Pt2Si (P-62m): theory against experiment

### Lattice constant a
| source | value | notes |
|---|---|---|
| DFT (r2SCAN) | 6.475 Å | calculated |
| DFT-PBEsol | 6.491 Å | calculated |
| DFT-PBE | 6.53 Å | calculated |
| measured | 6.525 Å | C22 |
| measured | 6.54 Å | β, Fe2P type |
| measured | 6.44 Å | Fe2P type |

### Density
| source | value | notes |
|---|---|---|
| DFT-PBEsol | 16.11 g/cm³ | calculated |
| DFT (r2SCAN) | 15.9 g/cm³ | calculated |
| DFT-PBE | 15.56 g/cm³ | calculated |
| measured | 16.271 g/cm³ | β, Fe2P type, X-ray density |

### Lattice constant c
| source | value | notes |
|---|---|---|
| DFT-PBE | 3.623 Å | calculated |
| DFT-PBEsol | 3.544 Å | calculated |
| DFT (r2SCAN) | 3.614 Å | calculated |
| measured | 3.573 Å | Fe2P type |
| measured | 3.569 Å | β, Fe2P type |
| measured | 3.606 Å | β, Fe2P type |